Relaxed structures from a DFT study of N on O's site near the interface of Al2O3 on GaN(0001)

They can include metastable forms and reference structures, such as a clean host or a free molecule. Learned potentials proposed many of the starting structures, and made any amorphous part.

A periodic cell (Al52Ga75H4N76O78, charge +3), relaxed in r2SCAN:
285
Lattice="11.4785 0 0 -0.4415 11.47 0 -0.3313 -0.3754 23.6772" pbc="T T T"
N 2.562 3.993 0.042
N 7.915 5.482 0.042
N 0.809 10.072 0.035
N 8.78 2.441 0.116
N 10.997 4.758 0.086
N 6.996 8.55 0.144
N 6.566 0.17 0.228
N 0.367 1.674 0.185
N 4.785 6.269 0.18
N 1.719 7.056 0.243
N 3.932 9.374 0.175
N 10.08 7.816 0.283
N 9.183 10.881 0.275
Ga 5.19 1.479 0.671
Ga 2.178 2.197 0.693
Ga 7.396 3.729 0.671
Ga 4.336 4.474 0.74
Ga 2.563 10.625 0.725
Ga 8.328 0.72 0.847
Ga 10.513 2.998 0.759
Ga 1.257 5.235 0.772
Ga 9.629 5.986 0.786
Ga 6.598 6.745 0.761
Ga 3.511 7.58 0.805
Ga 0.371 8.344 0.826
Ga 5.697 9.823 0.812
Ga 10.992 11.328 0.789
Ga 8.718 9.07 0.869
N 5.207 1.439 2.66
N 2.134 2.201 2.665
N 10.529 2.967 2.715
N 7.42 3.722 2.669
N 4.328 4.486 2.703
N 1.254 5.257 2.723
N 9.645 6.005 2.743
N 6.559 6.781 2.724
N 3.46 7.562 2.747
N 2.561 10.621 2.696
N 10.977 11.37 2.735
N 8.311 0.685 2.775
N 0.38 8.324 2.764
N 8.75 9.084 2.798
N 5.671 9.851 2.754
Ga 3.453 0.931 3.333
Ga 5.663 3.211 3.324
Ga 7.872 5.492 3.348
Ga 4.789 6.269 3.343
Ga 6.531 0.179 3.359
Ga 0.377 1.691 3.353
Ga 8.755 2.478 3.361
Ga 2.571 3.971 3.352
Ga 10.973 4.74 3.378
Ga 1.699 7.035 3.383
Ga 10.085 7.793 3.379
Ga 6.983 8.562 3.392
Ga 3.891 9.354 3.36
Ga 0.819 10.105 3.393
Ga 9.205 10.876 3.39
N 6.529 0.182 5.309
N 3.434 0.935 5.294
N 0.361 1.691 5.312
N 8.754 2.47 5.317
N 5.654 3.224 5.285
N 2.551 3.981 5.312
N 10.958 4.745 5.334
N 7.863 5.515 5.302
N 4.77 6.289 5.3
N 1.677 7.038 5.335
N 10.077 7.804 5.331
N 6.979 8.586 5.336
N 3.876 9.356 5.314
N 0.797 10.104 5.339
N 9.2 10.879 5.339
Ga 5.192 1.45 5.942
Ga 7.415 3.739 5.945
Ga 4.322 4.502 5.922
Ga 6.538 6.795 5.942
Ga 3.442 7.568 5.947
Ga 5.642 9.87 5.95
Ga -0.075 -0.082 5.99
Ga 8.298 0.683 5.952
Ga 2.113 2.202 5.974
Ga 10.519 2.963 5.978
Ga 1.235 5.26 5.988
Ga 9.622 6.024 5.959
Ga 0.355 8.322 5.983
Ga 8.756 9.092 5.965
Ga 2.554 10.631 5.972
N -0.062 -0.095 7.944
N 8.3 0.667 7.901
N 5.176 1.45 7.886
N 2.101 2.199 7.933
N 10.524 2.948 7.937
N 7.416 3.737 7.89
N 4.314 4.511 7.863
N 9.612 6.019 7.906
N 6.542 6.811 7.884
N 3.432 7.573 7.896
N 0.354 8.314 7.935
N 8.771 9.088 7.912
N 5.633 9.878 7.894
N 2.538 10.63 7.919
N 1.222 5.257 7.955
Ga 6.518 0.198 8.541
Ga 8.741 2.449 8.539
Ga 5.638 3.232 8.504
Ga 4.774 6.293 8.495
Ga 6.984 8.611 8.508
Ga 3.868 9.361 8.544
Ga 3.428 0.928 8.592
Ga 0.357 1.667 8.641
Ga 2.577 3.974 8.552
Ga 10.909 4.744 8.58
Ga 7.848 5.524 8.552
Ga 1.682 7.053 8.575
Ga 10.074 7.784 8.582
Ga 0.799 10.081 8.622
Ga 9.204 10.876 8.568
N 5.618 3.263 10.424
N 4.775 6.317 10.416
N 6.984 8.671 10.433
N 6.487 0.248 10.476
N 3.393 0.933 10.543
N 8.728 2.453 10.472
N 2.591 3.977 10.508
N 10.865 4.746 10.546
N 7.806 5.539 10.504
N 10.068 7.756 10.529
N 3.846 9.384 10.48
N 9.225 10.887 10.504
N 0.343 1.643 10.633
N 1.69 7.035 10.55
N 0.804 10.026 10.584
Ga 7.377 3.731 11.049
Ga 1.211 5.224 11.002
Ga 10.456 2.934 11.148
Ga 4.359 4.558 11.094
Ga 6.504 6.878 11.07
Ga 3.476 7.595 11.086
Ga 8.767 9.12 11.081
Ga 5.628 9.931 11.06
Ga 8.273 0.669 11.162
Ga 5.151 1.522 11.162
Ga 2.116 2.222 11.233
Ga 2.532 10.628 11.236
Ga 9.522 6.029 11.27
Ga 0.331 8.248 11.257
Ga -0.519 11.282 11.307
H 8.312 0.546 12.686
O 1.079 5.059 12.828
O 6.557 7.412 12.825
O 4.829 1.887 12.934
O 7.275 3.404 12.863
O 3.853 7.524 12.881
O 9.059 8.983 12.902
O 5.328 10.019 12.87
O 4.689 4.75 12.956
O 1.807 2.486 13.069
O 10.347 3.026 13.075
O 8.99 6.154 13.105
O -0.274 10.728 13.099
O 2.539 10.888 13.122
O 0.214 7.888 13.156
Al 8.111 7.712 13.653
Al 5.558 3.287 13.761
Al 0.453 3.634 13.773
Al 5.271 8.4 13.806
Al 8.66 2.925 13.888
Al 3.992 6.095 13.921
Al 0.822 6.413 13.929
Al 4.171 10.915 13.929
Al 10.542 9.215 14.066
Al 1.101 11.162 14.332
Al 2.74 2.418 14.596
O 8.554 1.309 14.653
O -0.338 5.286 14.793
O 2.398 6.214 14.769
Al 9.291 5.747 14.866
O 6.937 8.654 14.851
O 5.061 6.881 15.046
O 4.224 9.437 14.959
O 5.445 0.501 15.059
O 0.337 0.817 15.136
O 4.089 3.498 15.07
O 9.626 7.635 15.065
Al 10.054 0.498 15.25
O 6.651 2.992 15.212
O 8.966 4.027 15.192
O 9.385 10.239 15.207
O 2.92 0.791 15.326
O 0.663 9.662 15.26
O 1.258 3.197 15.376
Al 6.961 1.191 15.594
O 7.505 5.957 15.627
Al 7.897 9.685 15.969
Al 6.476 7.334 16.11
Al 7.434 4.244 16.286
Al 2.395 6.51 16.52
Al 4.422 0.872 16.555
Al 0.43 2.022 16.553
Al -0.225 5.1 16.586
Al 4.037 9.169 16.648
O 7.224 11.161 16.593
O 10.159 1.466 16.702
Al 4.288 3.926 16.789
O 0.732 6.46 16.938
Al 9.594 7.647 16.936
O 2.541 8.243 16.858
Al 0.944 9.153 16.926
O 9.691 5.875 16.98
O 7.949 8.285 17.072
O 6.093 1.502 17.228
O 5.306 8.072 17.335
O -0.204 3.578 17.443
O 5.897 4.514 17.361
O 3.243 5.257 17.42
O 3.694 2.356 17.456
O 10.747 8.873 17.47
O 3.942 10.758 17.457
O 8.47 3.851 17.786
Al 9.562 2.509 17.927
Al 7.132 0.474 18.118
N 0.856 1.581 18.514
O 1.538 9.901 18.511
Al 9.091 5.386 18.711
O 8.529 1.283 18.809
O 9.709 7.202 19.099
Al 5.08 7.694 19.051
O 10.886 1.882 19.195
Al 5.972 4.67 19.172
Al 10.2 9.143 19.184
Al 3.535 2.396 19.253
Al 0.487 3.419 19.29
O 8.605 10.104 19.269
Al 4.037 10.667 19.328
O 5.866 10.877 19.26
Al 1.436 -0.049 19.366
O 2.28 3.735 19.368
Al 2.981 5.389 19.367
O 4.707 6.014 19.428
O 3.745 8.816 19.424
O 3.285 0.612 19.533
O 10.752 4.878 19.466
O 1.707 6.645 19.461
O -0.674 10.829 19.468
Al 9.809 0.328 19.614
O 5.022 3.265 19.738
O 7.579 5.228 19.728
Al 1.944 8.451 19.654
Al -0.146 6.615 19.832
O 6.499 8.123 19.929
Al 7.045 9.738 19.867
O 0.14 8.442 20.109
O 1.57 -0.276 21.219
O 0.569 3.517 21.242
O 3.081 5.16 21.316
O 3.959 10.65 21.293
O 9.369 0.615 21.365
O 6.765 2.003 21.405
O 3.449 2.288 21.431
O 8.999 3.801 21.544
O 2.058 8.661 21.475
Al 5.349 2.959 21.619
O 5.858 4.784 21.595
O 10.82 6.264 21.566
O 7.241 9.783 21.631
Al 3.162 0.454 21.704
Al 7.648 5.127 21.655
O 8.039 6.916 21.73
O 4.854 7.654 21.748
O 10.011 9.225 21.713
Al 2.265 3.652 21.823
Al 0.472 9.56 21.764
Al 8.386 2.092 21.905
Al 10.653 4.462 21.857
Al 6.658 8.074 21.872
Al 4.518 5.907 21.994
Al 3.686 9.016 21.988
Al 9.659 7.485 22.128
Al 8.782 10.468 22.135
H 0.021 1.274 22.84
H 6.277 -0.22 22.883
H 1.384 6.715 22.899
N 3.121 0.525 23.65
N 5.289 2.863 23.654

A periodic cell (Al52Ga75H4N76O78, charge +1), relaxed in r2SCAN:
285
Lattice="11.4785 0 0 -0.4415 11.47 0 -0.3313 -0.3754 23.6772" pbc="T T T"
N 7.878 5.51 0.039
N 8.762 2.47 0.116
N 2.545 4.003 0.054
N 10.967 4.796 0.129
N 6.978 8.574 0.136
N 0.819 10.096 0.057
N 6.554 0.177 0.227
N 0.349 1.696 0.191
N 4.765 6.271 0.191
N 3.914 9.355 0.193
N 1.695 7.063 0.255
N 10.056 7.845 0.298
N 9.17 10.913 0.272
Ga 5.175 1.478 0.675
Ga 2.167 2.198 0.699
Ga 7.379 3.752 0.684
Ga 10.493 3.018 0.783
Ga 4.32 4.474 0.756
Ga 1.24 5.245 0.803
Ga 9.59 6.018 0.814
Ga 6.577 6.77 0.778
Ga 3.487 7.573 0.839
Ga 0.354 8.361 0.845
Ga 5.679 9.834 0.827
Ga 2.564 10.627 0.756
Ga 10.98 11.344 0.806
Ga 8.313 0.741 0.852
Ga 8.697 9.106 0.881
N 5.188 1.448 2.656
N 2.117 2.205 2.666
N 10.505 2.978 2.728
N 7.396 3.735 2.672
N 4.311 4.49 2.71
N 1.234 5.263 2.741
N 6.537 6.795 2.733
N 2.549 10.627 2.712
N 10.957 11.379 2.744
N 8.289 0.699 2.777
N 9.615 6.02 2.759
N 3.44 7.563 2.767
N 0.358 8.331 2.775
N 8.725 9.1 2.804
N 5.652 9.859 2.761
Ga 3.436 0.941 3.345
Ga 5.643 3.217 3.338
Ga 6.51 0.188 3.369
Ga 0.357 1.701 3.362
Ga 8.727 2.489 3.376
Ga 2.552 3.977 3.365
Ga 10.945 4.755 3.392
Ga 7.842 5.505 3.369
Ga 4.769 6.275 3.363
Ga 1.675 7.044 3.402
Ga 10.058 7.81 3.394
Ga 6.96 8.575 3.412
Ga 3.875 9.358 3.38
Ga 0.799 10.114 3.404
Ga 9.179 10.89 3.403
N 6.509 0.181 5.317
N 3.419 0.935 5.302
N 0.339 1.692 5.317
N 8.727 2.471 5.331
N 5.636 3.222 5.295
N 2.535 3.981 5.322
N 10.934 4.749 5.343
N 7.838 5.513 5.32
N 4.755 6.285 5.315
N 1.658 7.038 5.346
N 10.052 7.807 5.342
N 3.862 9.351 5.329
N 0.776 10.102 5.343
N 9.172 10.88 5.348
N 6.958 8.585 5.353
Ga 4.31 4.496 5.932
Ga 11.38 -0.089 5.986
Ga 8.277 0.68 5.968
Ga 5.18 1.447 5.952
Ga 2.095 2.197 5.972
Ga 10.496 2.962 5.977
Ga 7.394 3.736 5.966
Ga 1.215 5.257 5.989
Ga 9.6 6.023 5.97
Ga 6.521 6.793 5.963
Ga 3.427 7.56 5.957
Ga 0.334 8.316 5.987
Ga 8.735 9.09 5.981
Ga 5.628 9.87 5.966
Ga 2.536 10.624 5.97
N -0.098 -0.108 7.938
N 8.27 0.665 7.923
N 5.16 1.449 7.9
N 2.077 2.191 7.933
N 10.491 2.948 7.937
N 7.387 3.734 7.921
N 4.301 4.504 7.877
N 9.584 6.015 7.921
N 6.52 6.808 7.911
N 3.414 7.561 7.908
N 0.327 8.302 7.939
N 8.744 9.084 7.93
N 5.617 9.882 7.914
N 2.515 10.616 7.916
N 1.197 5.253 7.959
Ga 8.713 2.447 8.548
Ga 5.608 3.226 8.528
Ga 2.555 3.975 8.529
Ga 4.752 6.288 8.509
Ga 6.958 8.612 8.525
Ga 3.848 9.355 8.534
Ga 6.49 0.203 8.569
Ga 3.408 0.916 8.563
Ga 0.316 1.658 8.604
Ga 10.881 4.743 8.575
Ga 7.823 5.523 8.572
Ga 1.659 7.05 8.572
Ga 10.045 7.782 8.588
Ga 0.768 10.075 8.601
Ga 9.172 10.874 8.578
N 4.758 6.299 10.445
N 6.448 0.258 10.528
N 3.375 0.902 10.519
N 8.704 2.447 10.49
N 5.587 3.241 10.473
N 2.576 3.967 10.487
N 7.785 5.524 10.541
N 10.038 7.746 10.543
N 6.957 8.662 10.461
N 3.832 9.366 10.472
N 9.183 10.881 10.524
N 0.295 1.618 10.591
N 10.845 4.738 10.553
N 1.674 7.022 10.558
N 0.77 10.007 10.562
Ga 1.197 5.207 10.98
Ga 2.077 2.188 11.104
Ga 10.444 2.92 11.13
Ga 7.359 3.709 11.062
Ga 4.334 4.545 11.107
Ga 6.49 6.869 11.088
Ga 3.463 7.585 11.079
Ga 8.746 9.106 11.094
Ga 5.6 9.924 11.067
Ga 8.252 0.663 11.19
Ga 5.085 1.512 11.188
Ga 0.31 8.228 11.249
Ga 2.505 10.589 11.185
Ga 9.509 6.017 11.287
Ga -0.542 11.253 11.287
H 8.293 0.6 12.724
O 1.101 4.992 12.813
O 1.826 2.361 12.932
O 7.26 3.326 12.887
O 6.556 7.384 12.863
O 3.869 7.542 12.885
O 9.038 8.975 12.926
O 5.297 10.023 12.882
O 4.62 1.97 13.01
O 4.69 4.729 13.011
O 10.39 2.994 13.08
O 0.19 7.815 13.145
O -0.28 10.655 13.076
O 2.519 10.794 13.064
O 9.004 6.14 13.152
Al 0.574 3.505 13.696
Al 8.121 7.689 13.678
Al 5.59 3.285 13.805
Al 5.284 8.422 13.808
Al 8.712 2.918 13.892
Al 4.028 6.12 13.905
Al 0.837 6.35 13.902
Al 4.104 10.894 13.958
Al 10.528 9.181 14.076
Al 2.995 2.256 14.287
Al 1.096 11.057 14.281
O 2.433 6.158 14.733
O 8.648 1.346 14.761
O -0.282 5.293 14.847
Al 9.356 5.766 14.93
O 6.935 8.66 14.869
O 5.531 0.457 15.01
O 4.239 9.433 14.988
O 0.439 0.797 15.081
O 5.05 6.89 15.087
O 9.56 7.66 15.113
O 3.085 0.638 15.161
O 6.683 2.958 15.243
O 1.492 3.137 15.196
O 4.165 3.345 15.154
O 8.931 4.067 15.162
O 0.675 9.541 15.211
O 9.417 10.297 15.231
Al 10.175 0.55 15.326
Al 6.998 1.182 15.584
O 7.48 5.966 15.773
Al 7.922 9.718 15.942
Al 6.475 7.366 16.143
Al 7.425 4.235 16.29
Al 0.71 2.108 16.45
Al 4.43 0.728 16.5
Al 2.483 6.493 16.46
Al -0.113 5.228 16.632
O 7.199 11.175 16.583
O 10.418 1.606 16.738
Al 4.102 9.144 16.674
Al 4.203 3.854 16.819
O 0.764 6.741 16.793
O 2.675 8.18 16.833
Al 0.949 8.827 16.816
O 9.745 5.868 16.935
Al 9.52 7.648 17.081
O 7.915 8.386 17.124
O 5.967 1.474 17.244
O 0.204 3.711 17.436
O 5.817 4.394 17.39
O 3.133 5.16 17.419
O 5.336 8.051 17.387
O 10.724 8.903 17.401
O 4.004 10.701 17.514
O 3.396 2.061 17.556
N 1.878 1.465 17.829
O 8.495 3.851 17.751
Al 9.557 2.493 17.957
Al 7.082 0.462 18.099
O 1.529 9.753 18.414
O 8.523 1.218 18.694
Al 9.059 5.38 18.686
O 9.622 7.17 18.983
Al 10.452 9.522 19.016
O -0.052 -0.231 19.1
Al 1.726 -0.043 19.059
Al 5.092 7.673 19.097
Al 5.911 4.643 19.191
Al 0.357 3.553 19.326
O 5.989 10.796 19.269
Al 3.429 2.331 19.427
O 10.619 2.272 19.385
O 2.199 3.696 19.444
O 10.724 4.991 19.4
Al 2.906 5.37 19.404
O 4.645 5.993 19.388
O 1.629 6.652 19.433
O 8.84 10.204 19.391
Al 4.189 10.594 19.422
O 3.755 8.791 19.468
Al 9.934 0.585 19.639
O 3.463 0.51 19.656
O 4.941 3.234 19.731
O 7.532 5.211 19.698
Al 1.932 8.443 19.652
Al -0.266 6.71 19.806
Al 7.247 9.677 19.807
O 6.536 8.118 19.926
O 0.079 8.54 20.05
O 1.599 -0.335 21.099
O 0.525 3.66 21.291
O 3.062 5.175 21.32
O 9.417 0.684 21.383
O 6.795 2.059 21.356
O 3.356 2.267 21.412
O 4.026 10.578 21.371
O 10.775 6.34 21.547
O 2.03 8.61 21.476
Al 5.357 2.964 21.637
O 8.981 3.88 21.571
O 5.831 4.787 21.558
O 7.323 9.772 21.589
Al 3.163 0.384 21.692
Al 7.628 5.162 21.659
O 8.039 6.942 21.722
O 4.861 7.631 21.726
Al 2.215 3.679 21.846
O 10.08 9.291 21.789
Al 0.491 9.585 21.798
Al 8.407 2.152 21.914
Al 10.617 4.546 21.931
Al 6.661 8.106 21.875
Al 4.502 5.902 22.023
Al 3.665 8.96 22.021
Al 8.82 10.519 22.126
Al 9.64 7.558 22.153
H -0.013 1.301 22.847
H 6.258 -0.231 22.883
H 1.367 6.723 22.912
N 3.106 0.518 23.636
N 5.269 2.866 23.633

A periodic cell (Al52Ga75H4N76O78, charge +2, net moment 1 μB), relaxed in r2SCAN:
285
Lattice="11.4785 0 0 -0.4415 11.47 0 -0.3313 -0.3754 23.6772" pbc="T T T"
N 2.545 3.992 0.047
N 0.805 10.077 0.048
N 8.764 2.457 0.134
N 10.972 4.777 0.145
N 7.888 5.497 0.056
N 6.552 0.174 0.235
N 0.348 1.682 0.196
N 4.757 6.266 0.179
N 6.974 8.556 0.155
N 3.918 9.369 0.187
N 1.697 7.057 0.255
N 10.057 7.83 0.306
N 9.166 10.892 0.282
Ga 5.176 1.48 0.68
Ga 2.165 2.194 0.702
Ga 7.38 3.741 0.691
Ga 2.555 10.623 0.745
Ga 10.494 3.003 0.791
Ga 4.319 4.471 0.751
Ga 1.248 5.236 0.797
Ga 9.595 6.005 0.821
Ga 6.57 6.752 0.775
Ga 3.492 7.578 0.821
Ga 0.354 8.348 0.844
Ga 5.681 9.829 0.828
Ga 10.975 11.331 0.8
Ga 8.312 0.729 0.858
Ga 8.694 9.086 0.887
N 5.191 1.443 2.664
N 2.119 2.202 2.671
N 10.511 2.971 2.737
N 7.402 3.729 2.683
N 4.312 4.488 2.711
N 1.24 5.26 2.741
N 6.538 6.787 2.735
N 2.548 10.623 2.708
N 10.96 11.373 2.743
N 8.294 0.692 2.784
N 9.621 6.014 2.767
N 3.444 7.564 2.758
N 0.362 8.327 2.776
N 8.729 9.092 2.812
N 5.655 9.856 2.765
Ga 3.438 0.936 3.342
Ga 5.646 3.215 3.335
Ga 6.514 0.184 3.37
Ga 0.361 1.693 3.363
Ga 8.733 2.483 3.377
Ga 2.556 3.973 3.364
Ga 10.954 4.749 3.391
Ga 7.847 5.499 3.367
Ga 4.77 6.273 3.356
Ga 1.682 7.041 3.395
Ga 10.065 7.804 3.395
Ga 6.962 8.569 3.407
Ga 3.877 9.357 3.373
Ga 0.803 10.11 3.401
Ga 9.185 10.883 3.401
N 6.514 0.183 5.319
N 3.422 0.936 5.301
N 0.345 1.692 5.319
N 8.734 2.471 5.332
N 5.64 3.225 5.294
N 2.538 3.982 5.321
N 10.942 4.75 5.343
N 7.845 5.516 5.318
N 4.757 6.29 5.311
N 1.663 7.041 5.343
N 10.06 7.808 5.344
N 3.866 9.356 5.324
N 0.783 10.104 5.344
N 9.181 10.882 5.349
N 6.963 8.588 5.351
Ga 5.181 1.45 5.95
Ga 4.312 4.502 5.928
Ga 11.387 -0.086 5.991
Ga 8.282 0.682 5.968
Ga 2.1 2.201 5.975
Ga 10.503 2.964 5.978
Ga 7.399 3.739 5.96
Ga 1.221 5.262 5.989
Ga 9.606 6.026 5.969
Ga 6.525 6.797 5.956
Ga 3.43 7.568 5.955
Ga 0.341 8.322 5.989
Ga 8.741 9.093 5.978
Ga 5.63 9.873 5.965
Ga 2.541 10.629 5.973
N -0.083 -0.102 7.941
N 8.28 0.667 7.919
N 5.166 1.453 7.894
N 2.087 2.198 7.934
N 10.504 2.951 7.935
N 7.398 3.739 7.909
N 4.308 4.512 7.87
N 9.597 6.021 7.916
N 6.531 6.814 7.899
N 3.421 7.573 7.903
N 0.339 8.311 7.94
N 8.756 9.088 7.925
N 5.623 9.886 7.912
N 2.525 10.625 7.918
N 1.207 5.262 7.956
Ga 8.725 2.45 8.545
Ga 5.621 3.231 8.518
Ga 2.565 3.981 8.534
Ga 4.762 6.297 8.5
Ga 6.971 8.616 8.522
Ga 3.857 9.362 8.546
Ga 6.499 0.207 8.569
Ga 3.418 0.923 8.578
Ga 0.332 1.663 8.616
Ga 10.895 4.746 8.576
Ga 7.835 5.527 8.565
Ga 1.671 7.057 8.578
Ga 10.059 7.785 8.591
Ga 0.784 10.08 8.615
Ga 9.187 10.876 8.579
N 5.601 3.254 10.449
N 4.768 6.32 10.423
N 6.457 0.268 10.519
N 3.383 0.918 10.528
N 8.713 2.453 10.479
N 2.585 3.983 10.485
N 10.858 4.744 10.544
N 7.8 5.534 10.523
N 10.058 7.753 10.54
N 6.974 8.671 10.45
N 3.841 9.381 10.483
N 9.204 10.886 10.519
N 0.312 1.63 10.598
N 1.687 7.037 10.556
N 0.793 10.02 10.573
Ga 1.206 5.225 10.985
Ga 2.092 2.21 11.133
Ga 10.448 2.929 11.13
Ga 7.367 3.723 11.051
Ga 4.348 4.563 11.089
Ga 6.499 6.875 11.077
Ga 3.476 7.596 11.091
Ga 8.76 9.114 11.096
Ga 5.618 9.933 11.065
Ga 8.261 0.67 11.181
Ga 5.098 1.536 11.197
Ga 2.521 10.613 11.22
Ga 9.522 6.022 11.281
Ga 0.325 8.243 11.262
Ga -0.526 11.269 11.297
H 8.307 0.574 12.707
O 1.085 5.041 12.814
O 6.578 7.385 12.841
O 7.266 3.362 12.87
O 4.726 4.783 12.946
O 3.881 7.541 12.889
O 9.064 8.972 12.919
O 5.337 10.015 12.88
O 4.642 2.014 12.983
O 1.817 2.424 12.95
O 10.369 3.023 13.064
O 9.024 6.137 13.137
O -0.246 10.675 13.076
O 2.552 10.847 13.107
O 0.217 7.855 13.159
Al 0.534 3.564 13.694
Al 8.138 7.684 13.666
Al 5.581 3.337 13.78
Al 5.309 8.399 13.808
Al 8.691 2.93 13.885
Al 4.026 6.107 13.913
Al 0.838 6.383 13.929
Al 4.159 10.876 13.951
Al 10.559 9.205 14.073
Al 2.943 2.354 14.349
Al 1.105 11.13 14.318
O 8.587 1.331 14.692
O 2.432 6.187 14.746
O -0.288 5.299 14.853
Al 9.352 5.75 14.912
O 6.959 8.636 14.851
O 5.472 0.512 15.01
O 0.347 0.842 15.04
O 4.278 9.429 14.982
O 4.138 3.519 15.063
O 5.076 6.872 15.073
O 9.616 7.65 15.097
O 2.986 0.765 15.245
O 6.663 2.994 15.223
O 1.418 3.187 15.209
O 8.962 4.044 15.179
O 9.419 10.278 15.211
Al 10.091 0.541 15.293
O 0.68 9.615 15.253
Al 6.979 1.192 15.578
O 7.529 5.965 15.701
Al 7.937 9.677 15.934
Al 6.495 7.343 16.133
Al 7.446 4.24 16.29
Al 0.554 2.131 16.375
Al 4.435 0.865 16.529
Al 2.476 6.52 16.479
O 7.219 11.13 16.547
Al -0.109 5.205 16.646
O 10.278 1.636 16.681
Al 4.1 9.181 16.669
Al 4.276 3.903 16.783
O 0.762 6.71 16.825
O 2.658 8.221 16.83
Al 0.949 8.919 16.872
O 9.754 5.877 16.985
Al 9.577 7.656 17
O 7.945 8.322 17.091
O 6.105 1.471 17.211
O 5.883 4.492 17.372
O 3.169 5.2 17.429
O 5.343 8.07 17.367
O 10.727 8.916 17.45
O 3.732 2.332 17.469
O 0.191 3.67 17.456
O 3.97 10.764 17.476
N 1.337 1.113 17.808
O 8.506 3.857 17.778
Al 9.515 2.461 17.999
Al 7.118 0.396 18.074
O 1.554 9.748 18.481
O 8.511 1.183 18.738
Al 9.065 5.402 18.697
O 9.677 7.251 19.053
Al 5.086 7.672 19.074
Al 10.248 9.264 19.142
Al 5.948 4.67 19.178
Al 1.562 -0.17 19.262
Al 3.555 2.358 19.264
O 5.899 10.818 19.258
O -0.615 10.993 19.333
O 10.663 2.173 19.368
Al 0.332 3.53 19.354
O 2.193 3.587 19.399
O 10.714 4.98 19.411
Al 2.926 5.314 19.364
O 4.66 5.994 19.406
O 8.683 10.144 19.375
Al 4.087 10.628 19.359
O 1.649 6.602 19.454
O 3.754 8.791 19.453
O 3.328 0.572 19.566
Al 9.881 0.49 19.667
O 7.558 5.236 19.719
Al 1.95 8.396 19.674
O 4.999 3.268 19.755
Al -0.216 6.67 19.85
O 6.508 8.108 19.946
Al 7.108 9.708 19.872
O 0.116 8.483 20.115
O 1.596 -0.335 21.161
O 0.532 3.642 21.285
O 3.074 5.124 21.284
O 3.972 10.621 21.314
O 9.377 0.65 21.406
O 6.777 2.036 21.398
O 3.435 2.265 21.443
O 2.05 8.604 21.491
Al 5.344 2.962 21.641
O 8.983 3.851 21.581
O 5.843 4.791 21.592
O 10.774 6.299 21.576
O 7.242 9.779 21.643
Al 3.163 0.428 21.71
Al 7.63 5.147 21.672
O 8.027 6.93 21.742
O 4.844 7.636 21.747
Al 2.241 3.637 21.83
O 10.027 9.256 21.751
Al 0.478 9.544 21.789
Al 8.391 2.128 21.93
Al 6.641 8.08 21.893
Al 10.617 4.512 21.952
Al 4.493 5.896 21.996
Al 3.676 8.992 22.007
Al 8.776 10.488 22.137
Al 9.631 7.524 22.159
H 6.265 -0.226 22.891
H -0.017 1.288 22.853
H 1.365 6.716 22.912
N 3.104 0.518 23.651
N 5.275 2.866 23.658
